1. amorphous Si₃N₄ with surface densities of 4.3 NH₂ and 4.3 NH per nm², reaction [C2H3O2]* + Ru(dmpd)2 → dmpd* + [C2H3O2]Ru(dmpd) (Ru(dmpd)2 = bis(2,4-dimethylpentadienyl)ruthenium) at a full inhibitor layer of acetic acid (bound by AcOH + NH2* → C2H3O2* + NH3; 4.3 per nm²), 1.16 nm² periodic slab, gas held at 10 Pa: transition-state theory on optB88-vdW//r2SCAN+rVV10 (remark: not checked against measurements; from a constrained structure, not a true saddle; its edge-sharing tetrahedra may be unusually reactive; one patch of a glass that a learned potential made; the final products' energy is unknown; the slab has a lower form; with estimated vibrations) log10 of the net rate per site in s⁻¹ at 150 °C, ignoring competing reactions -56.8, log10 of the net rate per site in s⁻¹ at 250 °C, ignoring competing reactions -46.4, log10 of the net rate per site in s⁻¹ at 350 °C, ignoring competing reactions -39.2
2. amorphous SiO2 with 4.1 OH per nm², reaction O-H* + MoO2Cl2 → O-MoO2Cl* + HCl at a full inhibitor layer of methanesulfonic acid (bound by MeSO3H + OH* → CH3SO3* + H2O; 3.4 per nm²), less one molecule per cell,, 1.45 nm² cell, gas at 10 Pa: transition-state theory on rev-vdW-DF2//r2SCAN+rVV10 (remark: not checked against measurements; one patch of a glass that a learned potential made; the slab has a lower form; with estimated vibrations) log10 of the net rate per site in s⁻¹ at 250 °C, ignoring competing reactions -5.6, log10 of the net rate per site in s⁻¹ at 400 °C, ignoring competing reactions -4.6, log10 of the net rate per site in s⁻¹ at 550 °C, ignoring competing reactions -3.9
3. bare TiN(100), reaction [C4H9S]* + Ru(EtCp)2 → EtCp* + [C4H9S]Ru(EtCp) (Ru(EtCp)2 = bis(ethylcyclopentadienyl)ruthenium) at a full inhibitor layer of butanethiol (bound by BuSH → C4H9S* + ½ H2; 5.6 per nm²), less one molecule per cell,, 1.78 nm² cell, gas at 10 Pa: transition-state theory on optB88-vdW//r2SCAN+rVV10 (remark: not checked against measurements; from a constrained structure, not a true saddle; the final products' energy is unknown; the reference layer relaxed to a lower form; with estimated vibrations) log10 of the net rate per site in s⁻¹ at 150 °C, ignoring competing reactions -47.9, log10 of the net rate per site in s⁻¹ at 250 °C, ignoring competing reactions -38.9, log10 of the net rate per site in s⁻¹ at 350 °C, ignoring competing reactions -32.8
4. a-HfO₂ (6.7 OH/nm²), reaction HfCl4 → HfCl3* + Cl* at a full inhibitor layer of hexanethiol (bound by HexSH + OH* → C6H13S* + H2O; 4.2 per nm²), less one molecule per cell,, 1.19 nm² periodic slab, gas held at 10 Pa: transition-state theory on optB88-vdW//r2SCAN+rVV10 (remark: not checked against measurements; an unconfirmed saddle; one patch of a glass that a learned potential made; the product can fall back, so it assumes a further step that takes 1 s; with estimated vibrations) log10 of the net rate per site in s⁻¹ at 150 °C, ignoring competing reactions -10.0, log10 of the net rate per site in s⁻¹ at 250 °C, ignoring competing reactions -8.0, log10 of the net rate per site in s⁻¹ at 350 °C, ignoring competing reactions -6.8